According to r²SCAN+rVV10, Fd-3m ZrMo2(110) on top of Pnma CaSnO3(100) has a shortest interatomic distance across the interface of 2.03 Å and an interface dipole Δ of 0.11 eV.
According to r²SCAN+rVV10, I4/mmm TiAl3(001) on top of P-4m2 AlGaAs2(100) [zincblende (110)] has a shortest interatomic distance across the interface of 2.62 Å and an interface dipole Δ of -0.38 eV.
According to r²SCAN+rVV10, Fm-3m ScSb(100) on top of Pnma CaH2(001) has a shortest interatomic distance across the interface of 1.99 Å and an interface dipole Δ of 1.64 eV.
At the r²SCAN+rVV10 level, Fm-3m TiC(100) on P21/c LaVO4(011) shows a shortest interatomic distance across the interface of 2.00 Å and an interface dipole Δ of 0.25 eV.